First-principles data

Within rev-vdW-DF2, the band of the O-H stretch of hydrogen-bonded OH bonded to In and Si (one mode per cell) at the reacting site after the step In-O-H* + HfCl4 → In-O-HfCl3* + HCl (earlier: InMe3 binds at O-H and loses Me as CH4, then H2O replaces the grafted group's Me with OH, releasing CH4 (twice)) on hydroxylated α-cristobalite SiO2(101) (single silanols, 4.9 OH/nm²) (1.6 nm² cell) (remark: such values missed their lab check in r2SCAN+rVV10; the product may have lower forms) is found to have a harmonic wavenumber of 3095 cm-1.